Simulation summary

With PET-OMAD-S (machine-learned potential), we obtain for a (110)-oriented intermetallic SrAg2 surface [Imma] (slab thickness = 8.2 Å) a surface energy of 0.79 J/m2.